r²SCAN predicts that a self-localized hole in strontium vanadate fluorapatite (Sr5V3O12F) has an E_trap of 0.60 eV, an energy level above the valence band maximum of 1.49 eV and a distortion energy E_dist of 0.89 eV. r²SCAN predicts that an excess electron self-trapped as a small polaron in beta-Cs2I4O11 has an E_trap of 1.68 eV, a level position below the CBM of 3.49 eV, a distortion energy E_dist of 1.81 eV and a hopping barrier of 0.70 eV. r²SCAN gives a self-localized hole in hexagonal Y(OH)3 an E_trap of 0.70 eV, an energy level above the valence band maximum of 2.87 eV and a distortion energy E_dist of 2.17 eV. r2SCAN+rVV10 gives a self-trapped hole in InAl4Sb5 (Imm2) (remark: no self-trapped carrier was found) an E_trap of 0.00 eV.